At the HSE06 level, a vanadium-for-indium substitution in bixbyite In$_2$O$_3$ (charge +1, spin 1/2, on the In site with 6 O at a mean 2.19 Å, about C2 symmetry, nucleus: In with 6 O at 2.13 to 2.26 Å, 3.35 Å from the atom with the most spin, mean of 2 alike) (remark: the isotropic part lacks core polarization) shows an isotropic part of the ¹¹⁵In hyperfine interaction of 101 MHz and a ¹¹⁵In anisotropic HF coupling A$_{aniso}$ (A∥ = A$_{iso}$ + 2A_aniso) of 2.76 MHz.
At the HSE06 level, interstitial Li in ScAl7N8 [Cm] (an ordered alloy) (remark: a lower state may be missing; the host's gap may be too narrow; this method missed its lab check) shows an E(0/1+) - E$_{VBM}$ of 5.12 eV and a donor ionization energy (0/1+) of 0.23 eV.